Computed values

formula, symmetry, case, method, average outward breathing displacement of the defect's nearest neighbours [angstrom], maximum displacement of a host atom from its unrelaxed position [angstrom]
Al3In3N5P, Cm, "V_Al^0 (site 2 of 3), 36-atom supercell", r²SCAN, 0.477, 0.604
BiMg5Y6, Immm, "V_Mg^0 (site 2 of 3), 24-atom supercell", r²SCAN, -0.118, 0.148
Ge5Mn12, R32, "V_Ge^0 (11-fold site), 34-atom supercell", r²SCAN, -0.100, 0.765
CuGa4Pd3Y2, P-4m2, "V_Pd^0 (4-fold site), 30-atom supercell", r²SCAN, -0.403, 0.438